Calculated properties

Compound, System, Method, Remark, Bader charge on Si at the site of attack [e], QTAIM charge of the leaving N atom [e], Bader charge of the oxygen from the molecule [e], net Bader charge on the transferring H [e]
non-crystalline SiCN hydrogenated to 39 at.% H (cell formula Si36N22C28H54), "reaction Si-N + H2O → Si-OH + H-N of one molecule with one Si-N bond, at one 1.77 Å bond picked for a low transition state, with the attacked Si bonded to 2 N and 2 C, and the leaving N to 1 H and 2 Si at angles of 116° and 118° to the bond, in the product", r²SCAN+rVV10, the glass is a bond-switching model, 2.96, -1.65, -1.47, 0.45